gaseous Nb(OH)4 (name: tetrahydroxoniobium) was studied in ωB97M-V without VV10//ωB97X-D3(BJ) (remark: not checked against measurements), where its mean static electronic polarizability equals 8.93 Å³.

Within ωB97M-V without VV10//ωB97X-D3(BJ), gaseous GeH2(PH3) (name: dihydrido(phosphine)germanium) (remark: not checked against measurements) is found to have a mean static electronic polarizability of 10.6 Å³.

Within ωB97M-V without VV10//ωB97X-D3(BJ), gaseous P(O)H (name: hydridooxophosphorus) (remark: not checked against measurements) is found to have a mean static electronic polarizability of 4.18 Å³.

gaseous ZrCl4(PH3) (name: tetrachloro(phosphine)zirconium) was studied in ωB97M-V without VV10//ωB97X-D3(BJ) (remark: not checked against measurements), where its mean static electronic polarizability equals 18.9 Å³.

Within ωB97M-V without VV10//ωB97X-D3(BJ), gaseous Zr(NEtMe) (name: (ethylmethylamido)zirconium) (remark: not checked against measurements; a ground state's spin is unsure) is found to have a mean static electronic polarizability of 24.4 Å³.

gaseous [LiF]2 (name: lithium fluoride dimer) was studied in ωB97M-V without VV10//ωB97X-D3(BJ) (remark: not checked against measurements), where its mean static electronic polarizability equals 2.53 Å³.

Within ωB97M-V without VV10//ωB97X-D3(BJ), gaseous Ga(NMe2)3 (name: tris(dimethylamido)gallium) (remark: not checked against measurements) is found to have a mean static electronic polarizability of 19.9 Å³.

Within ωB97M-V without VV10//ωB97X-D3(BJ), gaseous HfCp(NMe2) (name: (cyclopentadienyl)(dimethylamido)hafnium) (remark: not checked against measurements; spin-contaminated) is found to have a mean static electronic polarizability of 22.1 Å³.